DFT results

Compound	Symmetry	Functional	Remark	Result
Cs2RbTaPo4	No. 121	r2SCAN+rVV10	One compound that might be among its lowest competing phases, Ta21Po13 (structure by analogy, space group P6mm, with 136 atoms in its primitive cell), went uncalculated, so the energy above the hull may be too low	ΔE_hull 23 meV per atom
Ni5RuAl6	No. 65	r²SCAN	-	formation energy -0.7 eV atom⁻¹